DFT results

Q: What does PET-OMAD-S (machine-learned potential) give for In4AsPSb2 (Pm)?
A: The E_mix (ref. In2PSb and In2AsSb, both P3m1) is -0.390 meV/atom.

Q: What does DFT (LDA) give for the (100) surface of Hg2MgSeTe2 (I-4m2) (4.6 Å film)?
A: The valence band maximum below the vacuum level is 5.64 eV.

Task: estimate the optB88-vdW result for the (001) surface of β-Ag2Te (15.2 Å film) (remark: doubtful: it includes the strain energy of another functional's geometry).
Answer: surface energy σ 0.62 J m-2

Task: estimate the PBE+D3(BJ) result for a sheet of alpha-SnO (P4/nmm) (2 layers).
Answer: cleaving energy 0.57 J m-2

Task: estimate the DFT (LDA) result for the (0001) surface of Mg (R-3m) (5.2 Å film) (remark: doubtful).
Answer: near-Fermi-level density of states (DOS, window half-width ≈ 0.2 eV) 0.568 states/eV per atom

Q: What does DFT-PBE give for ordered In0.5Ga0.5As (C2)?
A: The ΔH_f is -0.29 eV/atom.

Q: What does PET-OMat-S (machine-learned potential) give for the (010) surface of CrLi2O3 (Cc) (4.2 Å film)?
A: The surface energy σ is 1.01 J m-2.

Task: estimate the DFT (LDA) result for a neutral Ag vacancy in LiAgTa2O6 (R3) (40-atom cell, from the pure elements) (remark: doubtful: it includes the strain energy of another functional's geometry).
Answer: E_f 1.01 eV

Task: estimate the DFT-r2SCAN result for GePd (P213) (remark: doubtful: the average over energy may be far from the value at the Fermi level itself, and can even change the other way).
Answer: near-Fermi-level density of states (DOS, window half-width ≈ 0.4 eV) 0.345 states/eV per atom

Task: estimate the PBE+D3(BJ) result for a two-dimensional crystal of AlB3N2P2 (Cm) (1 layer).
Answer: computed electronic band gap 1.67 eV

Q: What does DFT-PBEsol give for the (110) surface of fcc Co (6.1 Å film)?
A: The surface energy σ is 2.91 J m-2.
Measurements on Co (Fm-3m) find a mean surface energy of 2.282 J/m² (high temperature, near melting point).

Q: What does B3LYP give for ordered Sc0.6Al0.2In0.2N (Cm) (remark: doubtful: it includes the strain energy of another functional's geometry)?
A: The E_mix (ref. Sc3In2N5 and Sc3Al2N5, both C2/m) is 28.09 meV/atom.